| formula | space group | case | theory | remark | result |
|---|---|---|---|---|---|
| Ag₄Al₃ | #1 | - | LDA | - | electronic DOS in a window of about ±0.4 eV centered on the Fermi energy 0.306 states/eV per atom |
| IrRuSc₂(110) | #225 | d_slab = 9.0 Å | r2SCAN | - | ⟨dNN⟩ 2.712 angstrom; slab thickness between the outermost nuclei 6.784 angstrom; closest atom–atom distance 2.663 angstrom |
| Mg₂Pd₄Sc₃ | #164 | - | HSE06 | - | electronic DOS in a window of about ±0.2 eV centered on the Fermi energy 0.572 states/eV per atom |
| As₅Ga₆P(100) | #5 | d_slab = 11.9 Å | r2SCAN+SOC | doubtful: it includes the strain energy of another functional's geometry | surface energy per unit area 0.7 J m⁻² |
| CoTa(110) | #63 | d_slab = 4.2 Å | HSE06 | - | computed energy band gap 0.0 eV |
| Ir₅MgSc₆(001) | #71 | d_slab = 6.9 Å | HSE06 | doubtful: it includes the strain energy of another functional's geometry | surface energy per unit area 2.0 J m⁻² |
| CoLi₆O₄ | #137 | substitutional sodium on the lithium site (site 2 of 2), sublattice concentration 1/24 | r2SCAN | - | net spin magnetic moment per cell 12 μB; largest single-site spin moment (m_max) 2.474 μB |
| AlNiRhY₂(100) | #44 | d_slab = 4.1 Å | LDA | - | computed energy band gap 0.0 eV |
| AtCs₄O₅ | #79 | neutral vacancy on the oxygen sublattice (site 2 of 2), 30-atom supercell | PBEsol | doubtful: the average over energy may be far from the value at the Fermi level itself, and can even change the other way | electronic DOS in a window of about ±0.4 eV centered on the Fermi energy 0.208 states/eV per atom |
| LaO₁₂SbY₆ | #148 | - | LAK | doubtful: it includes the strain energy of another functional's geometry | formation energy -3.5 eV atom⁻¹ |
| Co₂PtW | #119 | neutral vacancy on the tungsten sublattice, 36-atom supercell, referenced to the pure elements | MACE-MPA-0 (machine-learned potential) | - | formation energy 2.3 eV |
| Sc2InN | P63/mmc | - | r2SCAN | - | electronic DOS in a window of about ±0.2 eV centered on the Fermi energy 0.534 states/eV per atom |
| Al₅CoPd₄(101) | #123 | d_slab = 11.6 Å | optPBE-vdW | - | vacuum work function 4.4 eV |
| Ge₂OSc₄ | #139 | - | HSE06 | doubtful: it includes the strain energy of another functional's geometry | formation energy -1.5 eV atom⁻¹ |
| S₃TeZn₄ | #8 | - | PBEsol | - | median optical transition energy 5.417 eV |
| Fe2Pd3Pt3 | Fmmm | - | LDA | not the ground state | incompressibility 248 GPa |